Calculations on Zr8NiRuGa2 (space group No. 89) with MACE-MPA-0 (machine-learned potential) yield an elastic stiffness coefficient c44 of 40.86 GPa, a Poisson's ratio (Hill) of 0.344, a speed of sound (longitudinal, polycrystalline) of 4.601 km/s, an isotropic aggregate V_S of 2.246 km/s and a θ_D from elastic constants of 277.0 K.
Calculations on NdRh6Ge4 (space group No. 187) with SevenNet-0 (machine-learned potential) yield an elastic stiffness coefficient c44 of 48.40 GPa, a Poisson's ratio (Hill) of 0.387, a speed of sound (longitudinal, polycrystalline) of 4.750 km/s, an isotropic aggregate V_S of 2.038 km/s and a θ_D from elastic constants of 271.8 K.
Calculations on CdCoSe2 (space group P-4m2) with rVV10 (remark: not the ground state) yield an elastic stiffness coefficient c44 of 9.08 GPa, a largest atomic spin magnetic moment of 2.310 μB and a Poisson's ratio (Hill) of 0.321.
With MACE-MPA-0 (machine-learned potential), we obtain for TaVCo (space group No. 125) an elastic stiffness coefficient c44 of 44.15 GPa, a Poisson's ratio (Hill) of 0.376, a speed of sound (longitudinal, polycrystalline) of 4.826 km/s, an isotropic aggregate V_S of 2.153 km/s and a θ_D from elastic constants of 299.2 K.